## Ir2 La5 Zn5 [C2/m]
r²SCAN results
mean La Bader volume: 24.8 Å³
mean Ir Bader volume: 27.5 Å³
mean Zn Bader volume: 24.0 Å³

## CaYbSbI [R3m]
r2SCAN+rVV10 results
mean Ca Bader volume: 15.5 Å³
mean Yb Bader volume: 19.1 Å³
mean Sb Bader volume: 49.0 Å³
mean I Bader volume: 48.6 Å³

## Ni2 O8 Sr3 Y1 [Amm2]
r2SCAN+U results
mean Sr Bader volume: 15.4 Å³
mean Y Bader volume: 13.1 Å³
mean Ni Bader volume: 6.9 Å³
mean O Bader volume: 12.6 Å³

## C16H24Br4N2Zn [P1]
r2SCAN+rVV10 results
mean N Bader volume: 12.7 Å³
mean H Bader volume: 6.2 Å³
mean Zn Bader volume: 13.7 Å³
mean C Bader volume: 9.9 Å³
mean Br Bader volume: 40.5 Å³

## C26H8F2N4S4 [P-1]
r2SCAN+rVV10 results
mean C Bader volume: 9.6 Å³
mean H Bader volume: 6.2 Å³
mean N Bader volume: 22.3 Å³
mean S Bader volume: 23.7 Å³
mean F Bader volume: 13.9 Å³

## Ni4Al3Si [P4/mmm]
r²SCAN results
mean Ni Bader volume: 15.9 Å³
mean Al Bader volume: 5.8 Å³
mean Si Bader volume: 11.2 Å³

## Au1 Se1 Te1 [P2/c]
r2SCAN+rVV10 results
mean Au Bader volume: 22.4 Å³
mean Te Bader volume: 27.7 Å³
mean Se Bader volume: 24.2 Å³

## Y2MgAu3Zn4 [P-4m2]
r²SCAN results
mean Y Bader volume: 16.4 Å³
mean Mg Bader volume: 6.2 Å³
mean Au Bader volume: 27.7 Å³
mean Zn Bader volume: 17.6 Å³

## Co1 H4 Mg2 [Cmcm]
r²SCAN results
mean Mg Bader volume: 5.9 Å³
mean Co Bader volume: 16.2 Å³
mean H Bader volume: 9.1 Å³

## Ba2CaCu2MoO8 [P4/mmm]
r2SCAN+U results
mean Ba Bader volume: 21.9 Å³
mean Ca Bader volume: 11.1 Å³
mean Cu Bader volume: 10.3 Å³
mean Mo Bader volume: 8.4 Å³
mean O Bader volume: 12.5 Å³

## C16H6CuN8 [P-1]
r2SCAN+rVV10 results
mean Cu Bader volume: 12.8 Å³
mean C Bader volume: 9.8 Å³
mean N Bader volume: 20.8 Å³
mean H Bader volume: 6.0 Å³

## Hf2Zr3Sb3 [P63/mcm]
r²SCAN results
mean Hf Bader volume: 16.4 Å³
mean Zr Bader volume: 19.1 Å³
mean Sb Bader volume: 29.3 Å³

## MgFeRuP2 [I-4m2]
r²SCAN results
mean Mg Bader volume: 6.0 Å³
mean Fe Bader volume: 12.3 Å³
mean Ru Bader volume: 17.7 Å³
mean P Bader volume: 16.8 Å³

## Ni8 Pt1 Sc3 [R3m]
r²SCAN results
mean Sc Bader volume: 10.2 Å³
mean Ni Bader volume: 13.2 Å³
mean Pt Bader volume: 20.1 Å³

## LuYTe3 [C2]
r2SCAN+rVV10 results
mean Lu Bader volume: 15.7 Å³
mean Y Bader volume: 16.2 Å³
mean Te Bader volume: 45.3 Å³

## C7H15NO5 [P21]
r2SCAN+rVV10 results
mean C Bader volume: 6.8 Å³
mean H Bader volume: 4.2 Å³
mean O Bader volume: 16.1 Å³
mean N Bader volume: 10.3 Å³

## Cs1 Gd1 O3 Zn1 [Cmcm]
r²SCAN results
mean Cs Bader volume: 34.6 Å³
mean Gd Bader volume: 15.0 Å³
mean Zn Bader volume: 10.9 Å³
mean O Bader volume: 17.0 Å³

## BaCu3Pd4O12 [Im-3]
r2SCAN+U results
mean Ba Bader volume: 18.4 Å³
mean Cu Bader volume: 9.4 Å³
mean Pd Bader volume: 10.9 Å³
mean O Bader volume: 10.4 Å³

## C13H11NNiO6 [P-1]
r2SCAN+rVV10 results
mean N Bader volume: 13.3 Å³
mean H Bader volume: 4.7 Å³
mean Ni Bader volume: 8.8 Å³
mean C Bader volume: 9.3 Å³
mean O Bader volume: 15.7 Å³

## C4H10Cl2N10Zn [C2/c]
r2SCAN+rVV10 results
mean Zn Bader volume: 12.0 Å³
mean C Bader volume: 6.8 Å³
mean N Bader volume: 13.8 Å³
mean H Bader volume: 3.6 Å³
mean Cl Bader volume: 32.2 Å³

## Ni2 Pt1 Se6 [C2/m]
r2SCAN+rVV10 results
mean Ni Bader volume: 10.6 Å³
mean Pt Bader volume: 17.6 Å³
mean Se Bader volume: 22.0 Å³

## Ag1 Au2 Cu5 [Pbam]
r²SCAN results
mean Cu Bader volume: 11.6 Å³
mean Ag Bader volume: 15.3 Å³
mean Au Bader volume: 18.5 Å³

## B2 Ca2 Rh5 Ti1 [P4/mbm]
r²SCAN results
mean Ca Bader volume: 11.2 Å³
mean Ti Bader volume: 10.1 Å³
mean Rh Bader volume: 18.5 Å³
mean B Bader volume: 7.8 Å³

## Cu3 Ni3 Se8 [R-3m]
r²SCAN results
mean Cu Bader volume: 13.6 Å³
mean Ni Bader volume: 10.6 Å³
mean Se Bader volume: 23.3 Å³